otherwise H-covered GaN(0001), reaction SiH3* + H* → SiH4(g) (recombinative desorption) at two neighbouring top atoms (Ga-SiH3 and Ga-H), H on three top atoms in four, 1.05 nm² cell
functional: rev-vdW-DF2//r²SCAN+rVV10
remark: r2SCAN+rVV10 missed its lab check on barriers; a higher saddle may lie on the way; the saddle covers only a later part of the step; the surface rearranged as it relaxed
activation barrier: 2.27 eV
overall barrier (largest rise from any state to a later one, desorption included): 2.40 eV

reaction Ru(cymene)(chd)* → Ru(cyclo[C(CH(CH3)2)CHCHC(CH2)CHCH])(chd)* + H* on Ru(0001) precovered with 5.7 CO per nm², 1.59 nm² cell, chd: 1,3-cyclohexadiene, cymene: p-cymene
functional: harmonic transition-state theory on rev-vdW-DF2
remark: this method missed its lab check on clean surfaces' barriers; any barrier to entering the layer is left out; may be too fast, as any rise to the separated fragments isn't counted
log10 of the reaction probability per collision from the gas (300 °C, if the layer doesn't block it): 0.0

reaction EtCpH* → (EtCp)* + H* on Si-terminated NiSi2(111) precovered with 13.0 Si per nm², 1.15 nm² cell, EtCpH: 1-ethylcyclopentadiene
functional: rev-vdW-DF2
remark: not checked against measurements; the surface itself rearranges; the layer rearranges into a higher form than its reference, and a lower one may exist
reaction energy (each species adsorbed separately): 0.29 eV

aminated monoclinic HfO2(001), with 3.8 bridging NH2 and 3.8 bridging OH per nm², band of the wag of NH2 bonded to two Hf (mixed with the twist of NH2 bonded to two Hf; 3 modes per cell) at the reacting site before the step N-H* + HfCl4 → N-HfCl3* + HCl, 1.1 nm² cell
functional: PBEsol
remark: such values missed their lab check in r2SCAN+rVV10
harmonic wavenumber (intensity-weighted mean): 682 cm-1

zinc-blende GaSb, gallium-site manganese (Mn_{Ga}), q = -1, S = 5/2, without phonon–carrier scattering, n_def = 1×10²⁰ cm⁻³
functional: r²SCAN + T-matrix and Boltzmann transport
remark: this method missed its lab check on dopants that give free carriers; the defect's scattering is probably a little low; leaves out scattering by the defect's spin or reorientation
lattice thermal conductivity at 300 K (free paths limited by boundaries to 20 nm): 3.88 W/(m K)
lattice thermal conductivity at 300 K (free paths limited by boundaries to 100 nm): 7.99 W/(m K)
lattice thermal conductivity at 300 K (free paths limited by boundaries to 1000 nm): 14.9 W/(m K)

free monolayer of h-BN, one impact of a neutral 15 eV Ar atom, incident along the normal, on a line that passes 0.71 Å from B at the top and 0.73 Å from N at the top, slab at 0 K, depths below the host's highest atom, negative above it
functional: r²SCAN molecular dynamics
remark: one trajectory, not a mean
depth of the projectile (at 95.3 fs): -1.93 Å
depth of the projectile (at 122.4 fs): -2.58 Å

gaseous Mo(OH)3Cl
functional: PW6B95-D3(BJ)//ωB97X-D3(BJ)
remark: the singlet is spin-contaminated, so the true gap may be twice this
energy of the singlet relative to the triplet: 35.1 kJ/mol

amorphous In-Ga-Zn oxide (In:Ga:Zn = 3:2:1), O atom (bonded to 3 In and 1 Zn at 2.03 to 2.22 Å), defect-free, quenched sample 5
functional: r2SCAN
remark: such values missed their lab check; a learned potential made the glass
quadrupole coupling C_Q of ¹⁷O: -2.40 MHz
field-gradient asymmetry η: 0.63

hexagonal La2O3 (P-3m1), Mn on La's site, charge +1, spin 3/2, about Cs symmetry, nucleus: O with 1 Mn at 1.76 Å and 3 La at 2.41 to 2.44 Å, 1.76 Å from the atom with the most spin
functional: HSE06
remark: this charge is never the stable one
principal ¹⁷O hyperfine value (smallest in size): -7.95 MHz
principal ¹⁷O hyperfine value (middle in size): -9.60 MHz
principal ¹⁷O hyperfine value (largest in size): 12.8 MHz
core-polarization part of the isotropic ¹⁷O hyperfine coupling: 0.03 MHz

amorphous In-Zn-O with In:Zn = 1:5, Zn atom (bonded to 4 O; 2.76 Å from the defect) at interstitial H (charge -1; as a hydroxyl; nearest metals Zn at 2.4 Å, Zn at 2.5 Å, Zn at 2.7 Å, Zn at 2.8 Å and In at 2.8 Å)
functional: r2SCAN
remark: not checked against measurements; a learned potential made the glass; it may ionize in a larger cell; metals trap two of the electrons, and in HSE06 such forms are almost never as stable as charge +1; includes a lasting rearrangement of the glass; without the cell's charged background, about 0.2 eV higher per unit of positive charge; with the core hole its sign may differ
initial-state Zn 1s binding-energy shift (relative to its element's mean in the defect-free film): 0.38 eV
initial-state Zn 1s binding-energy shift (relative to the same atom without the defect): 0.29 eV

gaseous Zr(SiMe3)(OMe)3, name: trimethoxo(trimethylsilyl)zirconium
functional: ωB97M-V//ωB97X-D3(BJ)
change in the cation's energy on relaxing from the neutral's geometry: -0.68 eV

bare Ta(110), reacted O3 (split into 3 × O (on Ta)), coverage 0.81 per nm²
functional: r²SCAN on r²SCAN+rVV10 geometries
remark: other products may be lower
work function with the adsorbate: 4.72 eV